Simulation summary

* α-Al2O3 (R-3c), H interstitial defect complexed with an O vacancy (H_i–V_O), q = -1: r²SCAN Bader partial charge q on one aluminum atom lying 1.5 Å from the defect center 1.34 e, Bader partial charge q on one aluminum atom lying 1.7 Å from the defect center 2.46 e, Bader partial charge q on one aluminum atom lying 2.3 Å from the defect center 2.41 e, Bader partial charge q on one oxygen atom lying 2.4 Å from the defect center -1.67 e, Bader partial charge q on one aluminum atom lying 2.4 Å from the defect center 2.35 e, Bader partial charge q on one oxygen atom lying 2.5 Å from the defect center -1.67 e
* α-cristobalite SiO2 (101) with silanol number αOH = 4.9 nm⁻² (single silanols), Al atom (in C3H8AlO2; bonded to 2 O, and to 2 O of the surface) of the adsorbed product of the step O-AlMe(OiPr)* + H2O → O-Al(OH)(OiPr)* + CH4 (earlier: AlMe2(OiPr) monomer binds at O-H and loses Me as CH4), surface coverage 0.61 nm⁻²: r²SCAN on r²SCAN+rVV10 geometries (remark: the product may have lower forms) Al Bader charge (ground state) 2.48 e, atoms-in-molecules (AIM) charge on Al with the core vacancy present and its charge counted 2.97 e, adsorbate Bader electron gain in the core-hole state (overstates charge transfer) 0.25